## RuNi (P4/mmm, #123)
SevenNet-0 (machine-learned potential) results
remark: without LO-TO splitting
highest zone-center phonon frequency: 242 cm⁻¹

## luberoite (Pt5Se4), -4.5% biaxial strain in the (001) plane, other dimensions held
DFT (PBEsol) results
density of states within about 0.4 eV of the Fermi level: 0.281 states/eV per atom
energy relative to the unstrained cell: 96.20 meV/atom
mean in-plane stress, positive in tension: -20.87 GPa

## CoCu2 (Fm-3m)
PET-OMat-S (machine-learned potential) results
lowest optical phonon at the zone centre (negative if imaginary): 169.1 cm⁻¹

## PtPdF8 (C2, #5), +1% uniaxial strain along [100]
DFT (PBE) results
volume: 13.6 Å³ per atom

## In2Ga3As5 (R3m, #160)
DFT (PBE) results
volume: 26.1 Å³ per atom

## BaFe7O9 (Pmm2, #25)
PBE+U results
lattice constant a: 4.053 Å
lattice constant b: 4.077 Å
lattice constant c: 12.47 Å

## theta-alumina, +3% biaxial strain in the (001) plane, other dimensions held
HSE06@PBE results
calculated smallest direct gap: 6.119 eV
lab value: unstrained Al2O3 (α (sapphire), R-3c): band gap = 8.8 eV

## La4O4SSe (P2/m)
DFT (PBEsol) results
hole mass (harmonic mean over directions): 1.208 m_e